When an Au/Ge (001) Schottky junction is calculated with r2SCAN with HSE06 band edges, the electron barrier is 0.682 eV and the hole barrier is -0.0293 eV. In the lab, Au on Ge shows a Schottky barrier for electrons of 0.6 eV (n-type, photoelectric) and a Schottky barrier for holes of 0.07 eV (Fermi level above valence maximum at interface, from Schottky barrier data).

When Ta (110) in contact with BeO (10−10) is calculated with r2SCAN+rVV10 with HSE06 band edges, the electron barrier is 4.84 eV.

We ran r2SCAN+rVV10 with HSE06 band edges on the CoSi2 (111)/GaSe monolayer contact (remark: this method failed a lab check: a barrier's change between two contacts, against spectra) and found that its electron barrier is 1.75 eV and its hole barrier is 1.24 eV.

We ran r2SCAN+rVV10 with HSE06 band edges on Fe (110) in contact with SrO-terminated SrTiO3 (001) and found that its electron barrier is 0.288 eV.

When the a-Al0.6Hf0.4O1.46N0.16/4H-SiC heterojunction is calculated with r2SCAN with hybrid band edges (remark: a learned potential made the glass; this method failed a lab check: barrier for electrons), the electron barrier is 0.923 eV.

We ran r2SCAN+rVV10 with HSE06 band edges on tetragonal SnO (001) covered by cubic YH2 (111) (remark: this method failed a lab check: a barrier's change between two metals on one substrate) and found that its electron barrier is -0.254 eV and its hole barrier is 0.496 eV.

When cubic MgSe (100) covered by rhombohedral Sb (0001) is calculated with r2SCAN+rVV10 with HSE06 band edges (remark: this method failed a lab check: a barrier's change between two metals on one substrate), the electron barrier is 1.42 eV and the hole barrier is 1.12 eV.

We ran r2SCAN+rVV10 with HSE06 band edges on trigonal GaPO4 (10-10) covered by hexagonal Nb2AlC (0001), lattice match 2 (remark: this method failed a lab check: a barrier's change between two metals on one substrate) and found that its electron barrier is 0.553 eV and its hole barrier is 6.16 eV.

When tetragonal MgF2 (101) covered by hexagonal Mg (0001) is calculated with r2SCAN+rVV10 with HSE06 band edges (remark: this method failed a lab check: a barrier's change between two metals on one substrate), the electron barrier is 1.92 eV and the hole barrier is 7.71 eV.

When cubic LaAlO3 (110) covered by face-centered cubic Pd (110) is calculated with r2SCAN+rVV10 with HSE06 band edges (remark: this method failed a lab check: a barrier's change between two metals on one substrate), the electron barrier is 2.02 eV and the hole barrier is 2.85 eV.

When rhombohedral MoS2 (0001) covered by hexagonal Ru (0001) is calculated with r2SCAN+rVV10 with HSE06 band edges (remark: this method failed a lab check: a barrier's change between two metals on one substrate), the electron barrier is 0.572 eV and the hole barrier is 0.839 eV.

When Ir (111) in contact with WO3 (−101) is calculated with r2SCAN+rVV10 with HSE06 band edges, the electron barrier is 0.0987 eV.

When monoclinic SrGa4O7 (110) covered by C49 ZrSi2 (021) is calculated with r2SCAN+rVV10 with HSE06 band edges (remark: this method failed a lab check: a barrier's change between two metals on one substrate), the electron barrier is 0.380 eV and the hole barrier is 3.99 eV.

When hexagonal Si3N4 (0001) covered by hexagonal Ru7B3 (0001) is calculated with r2SCAN+rVV10 with HSE06 band edges (remark: this method failed a lab check: a barrier's change between two metals on one substrate), the electron barrier is 4.06 eV and the hole barrier is 1.73 eV.

We ran r2SCAN+rVV10 with HSE06 band edges on Fm-3m Ag(111) on C2/c NdNbO4(22-1), fit 3 (remark: this method failed a lab check: a barrier's change between two metals on one substrate; 4f levels left out) and found that its electron barrier is 1.45 eV and its hole barrier is 3.74 eV.

When P63/mmc NbSe2(0001) on P63/mmc InSe(0001) is calculated with r2SCAN+rVV10 with HSE06 band edges (remark: this method failed a lab check: a barrier's change between two metals on one substrate), the electron barrier is 0.998 eV and the hole barrier is 0.123 eV.

When rhombohedral double perovskite Ba2BiSbO6 (11-20) covered by face-centered cubic Ag (100) is calculated with r2SCAN+rVV10 with HSE06 band edges (remark: this method failed a lab check: a barrier's change between two metals on one substrate), the electron barrier is 1.38 eV and the hole barrier is 1.32 eV.

When Zr5Si3 on ZnSe(001) is calculated with r2SCAN with HSE06 band edges (remark: this method failed a lab check: a barrier's change between two contacts on one III–V crystal; this method failed a lab check: a barrier's change between two nitrides or other such compounds on Si or Ge), the electron barrier is 0.857 eV and the hole barrier is 1.43 eV.

When the a-Sn0.8Si0.2O2/4H-SiC heterojunction is calculated with r2SCAN with hybrid band edges (remark: a learned potential made the glass; this method failed a lab check: barrier for electrons), the electron barrier is -1.33 eV.

We ran r2SCAN+rVV10 with HSE06 band edges on the Ag (100)/ZrS2 monolayer contact (remark: this method failed a lab check: a barrier's change between two contacts, against spectra) and found that its electron barrier is 0.304 eV and its hole barrier is 1.68 eV.

When monoclinic SrAl4O7 (100) covered by face-centered cubic Ac (111) is calculated with r2SCAN+rVV10 with HSE06 band edges (remark: this method failed a lab check: a barrier's change between two metals on one substrate), the electron barrier is 0.999 eV and the hole barrier is 4.59 eV.

We ran r2SCAN+rVV10 with HSE06 band edges on tetragonal LaOF (001) covered by fcc Cu (100) (remark: this method failed a lab check: a barrier's change between two metals on one substrate) and found that its electron barrier is 3.54 eV and its hole barrier is 2.85 eV.

We ran r2SCAN+rVV10 with HSE06 band edges on Im-3m W(100) on P42/nmc HfO2(001) (remark: this method failed a lab check: a barrier's change between two metals on one substrate) and found that its electron barrier is 1.78 eV and its hole barrier is 4.52 eV.

When rhombohedral BaSnF6 (01-12) covered by cubic V3Si (100) is calculated with r2SCAN+rVV10 with HSE06 band edges (remark: this method failed a lab check: a barrier's change between two metals on one substrate), the electron barrier is 0.811 eV and the hole barrier is 6.94 eV.

We ran r2SCAN+rVV10 with HSE06 band edges on orthorhombic Ca2SnO4 (101) covered by NaCl-type NdSb (100) (remark: this method failed a lab check: a barrier's change between two metals on one substrate; 4f levels left out) and found that its electron barrier is 0.820 eV and its hole barrier is 3.65 eV.

When cubic BAs (110) covered by tetragonal CoPt (101) is calculated with r2SCAN+rVV10 with HSE06 band edges (remark: this method failed a lab check: a barrier's change between two metals on one substrate), the electron barrier is 1.33 eV and the hole barrier is 0.425 eV.

We ran r2SCAN+rVV10 with HSE06 band edges on NaCl-type LuN (100) covered by rhombohedral Ni3S2 (01-12) (remark: this method failed a lab check: a barrier's change between two metals on one substrate) and found that its electron barrier is 0.329 eV and its hole barrier is 0.735 eV.

We ran r2SCAN+rVV10 with HSE06 band edges on Ir (111) in contact with ZnO (11−20) and found that its electron barrier is 0.349 eV. Experiment gives Ir on ZnO a Schottky barrier for electrons of 0.64 eV ((000-1) face, O-polar, ideality factor 1.36, I-V).

We ran r2SCAN+rVV10 with HSE06 band edges on hexagonal CdSe (10-10) covered by monoclinic NbAs2 (10-1) (remark: this method failed a lab check: a barrier's change between two metals on one substrate) and found that its electron barrier is 0.265 eV and its hole barrier is 1.19 eV.

We ran r2SCAN+rVV10 with HSE06 band edges on Pa-3 PdSb2(110) on R-3m RbHoSe2(10-14) (remark: this method failed a lab check: a barrier's change between two metals on one substrate; 4f levels left out) and found that its electron barrier is 1.28 eV and its hole barrier is 1.29 eV.

We ran r2SCAN+rVV10 with HSE06 band edges on Os (0001) in contact with SrHfO3 (001) and found that its electron barrier is 2.16 eV.

We ran r2SCAN+rVV10 with HSE06 band edges on cubic MgAl2O4 (110) covered by hexagonal YB2 (11-20) (remark: this method failed a lab check: a barrier's change between two metals on one substrate) and found that its electron barrier is 2.57 eV and its hole barrier is 4.70 eV.